DFT results

We ran HSE06-D3//r2SCAN+rVV10 on HNMe2 adsorbed on Ge(111), with one Cl on each top Ge atom (0.80 intact molecules per nm²) (remark: not checked against measurements; the gap nearly closes, so it's sensitive to the cell and method) and found that its E<sub>slab</sub>+ads − E<sub>slab</sub> − E<sub>ads</sub>,free is -0.25 eV.

We ran ωB97M-V//ωB97X-D3(BJ) on the gas-phase silylation ReF6 + Si2Cl6 → Re(SiCl3)F5 + SiCl3F and found that its Eckart tunneling correction factor for the highest transition state at 100 °C is 1.1, its Eckart tunneling correction factor for the highest transition state at 200 °C is 1, its Eckart tunneling correction factor for the highest transition state at 300 °C is 1 and its Eckart tunneling correction factor for the highest transition state at 400 °C is 1.

We ran HSE on a regular As-As bond with added H near the interface of Al2O3 on As-terminated GaAs(001) (1.0 Å into the GaAs from interface 1, the upper As-terminated (001) face of GaAs against Al2O3) (remark: one site in one model; includes a wider rearrangement of the stack; not checked against measurements) and found that its binding energy of H in the p-type limit (E<sub>F</sub> at the GaAs VBM, free-atom reference, positive if bound) is 1.85 eV.

We ran rev-vdW-DF2 on an ordered monolayer of the alkyne C14H26 (C-H* + R-C≡CH → C-CH=CHR*, R = dodecyl) on diamond(111) with complete H termination of the top C atoms, one H each (2-molecule cell, 5.21 molecules/nm²) and found that its gauche defect count of the molecular tails is 0 per cell, its number of adsorbate–surface bonds averaged over the molecules is 1 per molecule and its mean bond length from the molecule's C to the surface's C is 1.53 Å.

We ran r²SCAN on tetragonal titanium dioxide in I4<sub>1</sub>/amd, tetragonal (anatase, [100] shear on (011) under otherwise stress-free conditions) and found that its Cauchy shear stress at 1.4% shear strain is 0.89 GPa, its Cauchy shear stress at 3.5% shear strain is 2.20 GPa, its Cauchy shear stress at 7% shear strain is 4.40 GPa, its Cauchy shear stress at 10.5% shear strain is 6.62 GPa, its Cauchy shear stress at 12.2% shear strain is 7.64 GPa and its Cauchy shear stress at 14% shear strain is 8.62 GPa.

We ran optB88-vdW on rev-vdW-DF2 geometries on an ordered monolayer of the alkyne C8H6 (R-C≡CH → RCC* + ½ H2, R = phenyl) on clean (100) facet of TiN (remark: not checked against measurements; a small difference, which magnifies errors) and found that its differential reaction energy per molecule from 3.20 to 3.74 molecules/nm² (negative = favorable) is -0.9 eV and its differential reaction energy per molecule from 3.74 to 4.48 molecules/nm² (negative = favorable) is -0.9 eV.

When aqueous [Ca(C2HO4)(H2O)6]⁺ (dodecahedral, singlet, ligand bound by 2 carboxyl O, protonated at carboxyl O; ligand, in any protonation state: oxalate) is calculated with B3LYP-D4/C-PCM with no outer waters, the d<sub>min</sub>(Ca–O_carboxyl) is 2.405 angstrom, the max r(Ca–O) for bound carboxyl O is 2.573 angstrom, the shortest Ca–O(aqua) bond length is 2.444 angstrom and the max. calcium–water bond length r(Ca–O<sub>w</sub>) is 2.493 angstrom.

When Na impurity in hexagonal tantalum nitride in P-62m, hexagonal (chemical potentials bounded by the elemental phases or spontaneous vacancy formation, competing compounds not considered) is calculated with PBEsol on r2SCAN geometries (remark: the same calculation in r2SCAN missed its lab check; may not be converged with the cell's size; this route is in doubt), the Ta-rich equilibrium activation enthalpy of diffusion via V_Ta, with its most stable site as the zero of energy is 7.56 eV and the equilibrium activation energy for diffusion by the Ta vacancy mechanism, relative to its most stable site (N-rich limit) is 4.87 eV.